DFT results

formula	space group	system	functional	remark	result
tetragonal lanthanum osmium boride LaOs<sub>4</sub>B<sub>4</sub>	P4<sub>2</sub>/n	(001) slab, top layer Os<sub>2</sub>B<sub>2</sub>, then La	r2SCAN	-	γ<sub>surf</sub> 3.0 J/m^2
monoclinic Pb<sub>3</sub>GeO<sub>5</sub>	P2<sub>1</sub>	Sb substituting for Ge	DD-RSH-CAM	-	(+1/-1) CTL above the VBM 2.86 eV; (+1/-1) CTL below the CBM 1.09 eV
Ba3Mn2O8	R-3m	(0001) surface, ending in Ba over 3 O, from the bulk band edges	HSE06	-	electron affinity χ 1.1 eV
tetragonal ordered CdGe<sub>0.5</sub>Si<sub>0.5</sub>As<sub>2</sub>	I-4	Ge-on-Cd antisite, Wyckoff position 2a (0, 0, 0)	r2SCAN+rVV10 with HSE06 band edges	-	zero-phonon line (ZPL) for electron capture at q = +2 0.53 eV; d<sub>FC</sub> (electron capture, initial charge state +2) 0.16 eV; mean energy of the phonons coupled to electron capture by a center of charge +2 23 meV; lower bound to the Huang-Rhys S factor for electron capture at a centre in charge state +2 6.8; classical barrier height E<sub>b</sub> for radiationless electron capture at defect charge +2 0.22 eV; PL band maximum ħω_max for radiative capture of a CBM electron in charge state +2 0.37 eV
orthorhombic magnesium silicon phosphide	Pna2<sub>1</sub>	(110) slab, top layer MgP, then Mg	r2SCAN	-	γ<sub>surf</sub> 1.1 J/m^2
monoclinic Ag<sub>2</sub>CdGeTe<sub>3</sub>Se	Cm	F substituting for Te, 4b position, fractional coordinates 0.12, 0.23, 0.73	r2SCAN+rVV10 with HSE06 band edges	-	(+1/-1) CTL above the VBM 0.47 eV; (+1/-1) CTL below the CBM 0.16 eV
Mn2CoSn3	Cmmm	(001) surface, ending in half a plane of Sn over Mn2CoSn	r2SCAN	-	γ<sub>surf</sub> 0.9 J/m^2
monoclinic Ca<sub>2</sub>Sb<sub>2</sub>O<sub>2</sub>Se<sub>3</sub>	C2/m	(110) slab, top layer Se, then SbO	r2SCAN	-	directionally averaged tensile surface stress 0.3 N/m
La2Ta3O8S2	Pnnm	C on O's site, site 4g at 0.13 0.55 0, in the growth that favours it most	r2SCAN with HSE06 band edges	further charges may be stable	formation energy at the VBM for charge state -1 3.04 eV; formation energy at the VBM for charge state -2 3.82 eV
monoclinic barium cobalt fluoride BaCoF<sub>4</sub>	Cc	(010) slab, top layer F, then F and Ba, from the bulk band edges	r2SCAN+U	-	valence band maximum below the vacuum level 6.4 eV
hexagonal lanthanum oxide	P-3m1	vacancy–Sr defect pair (V<sub>La</sub>–Sr<sub>La</sub>)	HSE06	the host may rearrange around Sr_La–v_La(-2)	(-2/-4) CTL above the VBM 1.81 eV; (-2/-4) CTL below the CBM 3.50 eV
triclinic chromium vanadium selenide CrV<sub>3</sub>Se<sub>6</sub>	P-1	(30-2) slab, top layer CrV<sub>3</sub>Se<sub>6</sub>, then CrV<sub>3</sub>Se<sub>6</sub>	r2SCAN	-	atom-projected moment m of the Cr atoms closest to the surface 3.39 μ_B